Simulation summary

* tetragonal GdCo$_2$Si$_2$ (I4/mmm), (103) facet: DFT (r2SCAN) surface formation energy 1.74 J/m2
* tetragonal PbThN (P4/nmm), (101) facet: DFT (r2SCAN) work function Φ 3.36 eV
* orthorhombic ErIrP (Pnma): DFT (PBEsol) compression modulus 184 GPa
* tetragonal Sr$_4$Ti$_3$O$_{10}$ (I4/mmm): r2SCANh total magnetic moment per atom 0.00 μB/atom
* monoclinic SrRh$_3$Sb$_2$ (C2/m): DFT (r2SCAN) total magnetic moment per atom 0.00 μB/atom
* NdY3Mo8O30 (P1): hybrid DFT (HSE06) formation energy from the elements -2.44 eV atom⁻¹
* tetragonal Cd$_5$TeS$_4$ (I-4m2): hybrid DFT (HSE06) calculated minimum direct band gap 1.38 eV, calculated band gap including spin-orbit coupling 1.16 eV, density 4.98 g/cc, energy above the convex hull of competing phases 25 meV/atom; vs lab value: CdS0.8Te0.2 (alloy, wurtzite, P63mc): optical gap = 2.0 eV (film, direct allowed transition, optical transmission)
* rhombohedral Sc$_2$MgO (R-3m), H at an interstitial site (H$_\text{i}$): DFT (r2SCAN) H binding energy (one added atom) 0.96 eV, volume change on inserting one H atom 0.5 Å³, Δμ$_{tot}$ of the cell upon incorporation of a single H atom 0.00 μB